First-principles data

## film of orthorhombic BaTiO3(010) on rhombohedral KTbS2(10-14)
r2SCAN+rVV10 results
work of separation (WoS): 0.80 J/m²
closest atomic contact across the interface: 2.24 Å
interface dipole potential: -0.56 eV

## film of cubic GaSb(110) on SnSe(100) (Pnma)
r2SCAN+rVV10 results
work of separation (WoS): 0.30 J/m²
closest atomic contact across the interface: 2.48 Å
interface dipole potential: 0.84 eV